{"formula": "Cl at the Σ5 (001) twist grain boundary in fcc Ir", "case": "one solute atom per 0.74 nm²", "xc": "r2SCAN", "remark": "this method missed its lab check", "solute binding energy at the most stable site relative to a substitutional site in bulk Ir, negative if bound [eV]": -2.05}